Cr3MoN2 (Imm2) by MACE-MPA-0 (machine-learned potential) => shear modulus (Hill average) 81.68 GPa, Young's modulus (Hill average) 215.6 GPa, Poisson's ratio (Hill average) 0.320, longitudinal speed of sound in a polycrystal 6.400 km/s, transverse speed of sound in a polycrystal 3.294 km/s, elastic Debye temperature 504.9 K
PdNi3 (Fm-3m) by GGA-PBEsol => density of states within about 0.2 eV of the Fermi level 1.625 states/eV per atom, mean Fermi velocity 2.330 10⁵ m/s, spin polarisation near the Fermi level -67.01 %, largest spin moment on one atom 0.691 μB